Computed values

Ruddlesden-Popper phase Sr4Ti3O10, vanishing stress tensor by PBEsol (remark: not checked against measurements) => energy relative to 3 perovskite SrTiO3 + 1 rock-salt SrO -248.2 meV per formula unit